Within DFT (PBEsol), a neutral oxygen vacancy defect (v(O)) (next to 2 Ir and 1 Ti) in orthorhombic TiIrO4 in Cmmm (24-atom cell, from the pure elements) is found to have a defect formation enthalpy ΔH_f of 3.71 eV.
monoclinic Sr2PdZnSi6 in Cm was studied in PET-OMat-S (machine-learned potential) (remark: without LO-TO splitting), where its highest-frequency Γ mode without LO–TO splitting equals 335 1/cm.